{"compound": "alpha-quartz SiO2", "space_group": "P3221", "system": "Zr on Si's site", "method": "DD-RSH-CAM", "remark": "less sure for a partly filled d or f shell; the carriers may be the host's own; a charge may not be stable; the host's gap may be too wide", "(1+/2+) charge transition level above the VBM [eV]": 1.78, "(1+/2+) charge transition level below the CBM [eV]": 9.14}
{"compound": "rutile magnesium difluoride", "system": "phosphorus interstitial (P_i)", "method": "r²SCAN with HSE06 band edges", "remark": "a lower state may be missing; the host's gap may be too narrow", "(0/1+) charge transition level above the VBM [eV]": 5.84, "(0/1+) charge transition level below the CBM [eV]": 3.62, "(1−/0) charge transition level above the VBM [eV]": 6.48, "(1−/0) charge transition level below the CBM [eV]": 2.98}